Simulation summary

crystal	symmetry	system	functional	remark	result
SnO<sub>2</sub>(110) (rutile) with a fluorinated surface of 4.7 terminal and 4.7 bridging F per square nanometre	-	etch step *SnF2 + *O + HF(g) + HF(g) → *SnF2-F + *O-H + HF(g) (HF splitting its H-F bond over SnF2 and O, with a second HF as the proton's relay), at a site with one Sn that starts bonded to O at 2.02, O at 2.02, O at 2.03, O at 2.03, F at 2.08 and F at 2.08 Å, 1.29 nm² cell	HSE06-D3(BJ)//r2SCAN+rVV10	not checked against measurements; sensitive to the slab's thickness	co-adsorption energy of both molecules before reaction (negative if bound) -0.77 eV; reaction energy (from the separated reactants to the separated products) 1.04 eV; reaction energy (from the separated reactants to the adsorbed products, before desorption) 0.48 eV; desorption energy of the gaseous product 0.56 eV
InAlP<sub>2</sub>	P-4m2	W atom occupying an Al lattice site (WAl), with the pure elements as reservoirs	r2SCAN with HSE06 band edges	not checked against measurements	formation energy with Fermi level in mid gap 3.37 eV; most stable charge with Fermi level in mid gap 1 e
CH<sub>3</sub>OH(ads) → CH<sub>3</sub>O(ads) + H(ads) on Ru(0001) with 1.3 nm⁻² of preadsorbed 1,5-cyclooctadiene	-	1.59 nm² cell, cod: 1,5-cyclooctadiene	harmonic transition-state theory on rev-vdW-DF2	this method missed its lab check on clean surfaces' barriers	log10 of the forward rate constant in s⁻¹ (200 °C) 8.8; log10 of the forward rate constant in s⁻¹ (300 °C) 9.4; log10 of the forward rate constant in s⁻¹ (400 °C) 9.9; log10 of the backward rate constant in s⁻¹ (300 °C, per site at unit coverages) 3.2
Co	P63/mmc	P migration by the interstitial mechanism, ferromagnetic, in the fastest direction, within the (001) plane, under 1 bar of P2, as if the solution stayed dilute and no compound formed	RPBE + harmonic transition-state theory	not checked against measurements	log10 of the permeability in atoms/(m s) (100 °C) -2.4; log10 of the permeability in atoms/(m s) (400 °C) 6.9; log10 of the permeability in atoms/(m s) (800 °C) 11.3
bare monoclinic ZrO2(001)	-	etch step CH2F2(g) → CH2F (on 1 O and 1 Zr) + F (on 2 Zr), with the surface's Zr-O parted (CH2F2 breaking its C-F bond), 1.07 nm² cell	RPBE//r2SCAN+rVV10	not checked against measurements; the surface is metastable, as it has a lower form	activation barrier (from the adsorbed state) 1.26 eV; transition-state energy (relative to the separated reactants) 1.28 eV; reverse barrier 3.40 eV
aluminum (Al)	Fm-3m	Ir diffusing by the vacancy mechanism, on Al's site, paired with a vacancy of Al	optB86b-vdW on r2SCAN geometries	not checked against measurements	migration barrier (in all three dimensions) 1.45 eV; top of the highest hop in which the guest moves (above the lowest guest-vacancy pair) 1.45 eV; solute-vacancy binding energy (positive if they attract) 0.02 eV
the reaction MoHCp(CO)3* → MoH(cyclo[CCHCHCHCH])(CO)3* + H* on Mo(110) precovered with 9.1 CO per nm²	-	1.75 nm² cell	rev-vdW-DF2	this method missed its lab check on clean surfaces' barriers; the barrier may be too high, as the path starts above the reactants' lowest state; a lower path, on which other bonds change too, may exist; any barrier to entering the layer is left out	energy of the transition state relative to the gas-phase reactant -1.29 eV
AlH2Cp adsorbed on Al/Ru-terminated RuAl(110)	-	-	optB88-vdW//rev-vdW-DF2	the same calculation in rev-vdW-DF2 missed its lab check on binding energies; an adsorbate's ring lies on the surface, and has nearly left its metal	harmonic free energy of adsorption at 10 Pa (200 °C) -2.61 eV; harmonic free energy of adsorption at 10 Pa (300 °C) -2.31 eV; harmonic free energy of adsorption at 10 Pa (400 °C) -2.02 eV